YPt2Al [P63/mmc] / LDA / electronic density of states near the Fermi level (within about 0.2 eV): 0.499 states/eV per atom
TaRu(100) [No. 65], 12.2-Å-thick slab / PBEsol / electronic density of states near the Fermi level (within about 0.2 eV): 0.920 states/eV per atom
Mn₂Co₃Si(010) [No. 65], 11.9-Å-thick slab / HISS / electronic density of states near the Fermi level (within about 0.2 eV): 0.269 states/eV per atom / DOS spin polarization near EF: 13.95 % / largest atomic spin magnetic moment: 4.107 Bohr magnetons
La₂RuFeSi₄(010) [No. 38], 4.2-Å-thick slab / HSE06 / electronic density of states near the Fermi level (within about 0.2 eV): 0.294 states/eV per atom
HfCoSi(010) [No. 62], 5.7-Å-thick slab / HSE06 / electronic density of states near the Fermi level (within about 0.2 eV): 0.390 states/eV per atom
Hf₄ZrC₅(110) [No. 87], 15.5-Å-thick slab / TASK / electronic density of states near the Fermi level (within about 0.2 eV): 0.092 states/eV per atom
Cu2AsSe2S [Cmc21], (010) surface, 7.3 Å film / HSE12 / electronic density of states near the Fermi level (within about 0.2 eV): 0.337 states/eV per atom
Ba₂Sc₂Sb₂P(100) [No. 139], 4.9-Å-thick slab / r2SCAN / electronic density of states near the Fermi level (within about 0.2 eV): 1.059 states/eV per atom
Y₂NBi [No. 129] / mBEEF / electronic density of states near the Fermi level (within about 0.2 eV): 0.068 states/eV per atom
Ba₂SrAg(112̄0) [No. 160], 9.0-Å-thick slab / HISS / electronic density of states near the Fermi level (within about 0.2 eV): 1.185 states/eV per atom
Sr₃ZnIn(001) [No. 63], 5.6-Å-thick slab / HSE06 / electronic density of states near the Fermi level (within about 0.2 eV): 0.587 states/eV per atom
ZrPtPdIn [No. 216] / r2SCAN / electronic density of states near the Fermi level (within about 0.2 eV): 0.599 states/eV per atom / mean Fermi velocity ⟨vF⟩: 4.703 10⁵ m/s
PdPtGe [I-4m2], (100) surface, 9.9 Å film / HSE06 / electronic density of states near the Fermi level (within about 0.2 eV): 0.357 states/eV per atom
Pd6Ag5Bi [Cmmm], (010) surface, 18.7 Å film / v2-sregTM / electronic density of states near the Fermi level (within about 0.2 eV): 0.311 states/eV per atom
YRuSi(100) [No. 129], 14.6-Å-thick slab / PBEsol / electronic density of states near the Fermi level (within about 0.2 eV): 0.784 states/eV per atom
CaAl₄(100) [No. 139], 6.4-Å-thick slab / r²SCAN+D4 / electronic density of states near the Fermi level (within about 0.2 eV): 0.477 states/eV per atom
Ta2WMn [P4/mmm], (110) surface, 11.0 Å film / r2SCAN (remark: doubtful: a missing or small moment may come from starting with too little spin, or none) / electronic density of states near the Fermi level (within about 0.2 eV): 0.789 states/eV per atom
FeCoNi₂ [No. 164] / optB88-vdW / electronic density of states near the Fermi level (within about 0.2 eV): 1.052 states/eV per atom / mean Fermi velocity ⟨vF⟩: 2.888 10⁵ m/s / DOS spin polarization near EF: -67.31 % / largest atomic spin magnetic moment: 2.520 Bohr magnetons
WTi₂VC₄, film, in (112̄0) orientation,, thickness: approx. 8 Å / r2SCAN / electronic density of states near the Fermi level (within about 0.2 eV): 0.368 states/eV per atom
Ir2PtNiAl4 [P4mm], (110) surface, 4.2 Å film / r2SCAN / electronic density of states near the Fermi level (within about 0.2 eV): 0.523 states/eV per atom
Ta₂RuCoSi₂(112̄0) [No. 166], 5.9-Å-thick slab / PBEsol / electronic density of states near the Fermi level (within about 0.2 eV): 0.853 states/eV per atom
WRu₆Al₅(010) [No. 65], 12.7-Å-thick slab / r²SCAN+SOC / electronic density of states near the Fermi level (within about 0.2 eV): 0.576 states/eV per atom
Li₂BaMg₂Si₂ [No. 166] / HSE06 / electronic density of states near the Fermi level (within about 0.2 eV): 0.045 states/eV per atom
NbPd₂(100) [No. 139], 8.4-Å-thick slab / r2SCAN / electronic density of states near the Fermi level (within about 0.2 eV): 0.799 states/eV per atom